A neutral Cu-on-Ta antisite defect in orthorhombic TaCuGaAl [Pmmm] (32-site supercell) was studied in PBEsol, where its density of states within about 0.4 eV of the Fermi level equals 0.295 states/eV per atom.